Crystal & Space group & Case & Method & Remark & Result \\
\hline
CePt8 & P-31m & - & r²SCAN & - & K0 225 GPa \\
ordered Mg0.25Hg0.5Cd0.25Te & No. 121 & - & HSE06 & - & calculated Eg^dir 1.11 eV \\
Rb3Y18Sn4Se17 & No. 1 & - & r²SCAN & - & K0 59 GPa \\
Ag15Ge2P15N32 & No. 1 & - & r²SCANh & - & calculated electronic band gap Eg with SOC included 2.75 eV; density 6.25 g/cm3; ΔE vs. competing phases 135 meV atom⁻¹ \\
Sc3Hf2Sn3 & Cmcm & (001) surface & r²SCAN & on (001), C next to Sc, H to Hf and Sc & final-state energy for CH4 dissociation onto adjacent sites (r2SCAN) -0.90 eV \\
Cs2Pd3RhTe6 & R-3m & - & r²SCAN+rVV10 & - & density 6.25 g/cm3; ΔE vs. competing phases 63 meV atom⁻¹; E_coh per atom 3.60 eV per atom; density of states at the Fermi level 0.35 per eV per atom \\
KGaGe & No. 129 & - & r²SCAN+rVV10 & - & density 4.00 g/cm3; ΔE vs. competing phases 57 meV atom⁻¹; E_coh per atom 2.90 eV per atom; density of states at the Fermi level 0.17 per eV per atom \\
α-germanium monosulfide & - & point defect H_i & the study of a defect in HSE06 (with r²SCAN+rVV10's lattice and size correction) & - & formation energy of interstitial H⁺ at the valence band maximum (HSE06, relative to H2 gas) 0.54 eV \\
Ir7Pd3 & No. 187 & NSP calculation & r²SCAN & - & formation energy from the elements 0.03 eV per atom \\
Ge2Si & No. 138 & - & HSE06 & - & calculated VBM–CBM gap 1.26 eV \\
MoOs2Ir2 & R-3m & - & LDA & - & formation energy from the elements 0.03 eV per atom \\
Ba35PtO36 & Amm2 & - & r²SCAN & - & net spin moment 0.00 μB per atom \\
(111) Li7TlGa8Te16 surface & No. 81 & - & r²SCAN & - & specific surface energy 0.27 J/m^2 \\
(321) LaCo2P4 surface & No. 139 & NSP calculation & PBEsol & - & WF 4.05 eV \\
Ni5Ga2P & No. 65 & - & r²SCAN & - & atomic volume 11.9 A^3/atom \\
Cu4CoIn3Te8 & No. 81 & - & revTPSS & the magnetic order is undecided & maximum local magnetic moment 1.93 μB; μ0M 0.05 T; absolute spin polarisation at the Fermi level 79 %; ferromagnetic stabilization energy relative to the lowest competing magnetic order 4 meV per magnetic atom \\